Calculated properties

With binary-encounter-Bethe (BEB) theory on Hartree-Fock orbitals with an ωB97M-V threshold, we obtain for gaseous Co(CO)(NO)(PF3) (name: carbonyl(nitrosyl)(trifluorophosphine)cobalt) (remark: not checked against measurements; its ionization threshold is unsure; Hartree-Fock's electronic state may differ from DFT's; spin-contaminated) a maximum of the total ionization cross section σ_ion(E) for electron collisions of 12.6 Å² and an electron energy at the ionization cross section maximum of 114 eV.

Calculations on gaseous Hf(NMe2)3(OMe) (name: tris(dimethylamido)(methoxo)hafnium) with binary-encounter-Bethe (BEB) theory on Hartree-Fock orbitals with an ωB97M-V threshold (remark: not checked against measurements; Hartree-Fock's electronic state may differ from DFT's) yield a maximum of the total ionization cross section σ_ion(E) for electron collisions of 31.6 Å² and an electron energy at the ionization cross section maximum of 78 eV.

With binary-encounter-Bethe (BEB) theory on Hartree-Fock orbitals with an ωB97M-V threshold, we obtain for gaseous AsCl2(NHMe) (name: dichloro(methylamino)arsine) (remark: not checked against measurements) a maximum of the total ionization cross section σ_ion(E) for electron collisions of 14.6 Å² and an electron energy at the ionization cross section maximum of 71 eV.

With binary-encounter-Bethe (BEB) theory on Hartree-Fock orbitals with an ωB97M-V threshold, we obtain for gaseous LaCl3(NH3) (name: amminetrichlorolanthanum) (remark: not checked against measurements; Hartree-Fock's electronic state may differ from DFT's) a maximum of the total ionization cross section σ_ion(E) for electron collisions of 17.6 Å² and an electron energy at the ionization cross section maximum of 70 eV.

Calculations on gaseous BrO2 (name: bromine dioxide) with binary-encounter-Bethe (BEB) theory on Hartree-Fock orbitals with an ωB97M-V threshold (remark: not checked against measurements; its ionization threshold is unsure) yield a maximum of the total ionization cross section σ_ion(E) for electron collisions of 5.72 Å² and an electron energy at the ionization cross section maximum of 92 eV.

With binary-encounter-Bethe (BEB) theory on Hartree-Fock orbitals with an ωB97M-V threshold, we obtain for gaseous AlH(PH3) (name: hydrido(phosphine)aluminium) (remark: not checked against measurements) a maximum of the total ionization cross section σ_ion(E) for electron collisions of 9.77 Å² and an electron energy at the ionization cross section maximum of 50 eV.

With binary-encounter-Bethe (BEB) theory on Hartree-Fock orbitals with an ωB97M-V threshold, we obtain for gaseous Zn(OMe) (name: methoxozinc) (remark: not checked against measurements) a maximum of the total ionization cross section σ_ion(E) for electron collisions of 7.47 Å² and an electron energy at the ionization cross section maximum of 83 eV.

Calculations on gaseous MoCl(PMe3) (name: chloro(trimethylphosphine)molybdenum) with binary-encounter-Bethe (BEB) theory on Hartree-Fock orbitals with an ωB97M-V threshold (remark: not checked against measurements; Hartree-Fock's electronic state may differ from DFT's) yield a maximum of the total ionization cross section σ_ion(E) for electron collisions of 21.0 Å² and an electron energy at the ionization cross section maximum of 68 eV.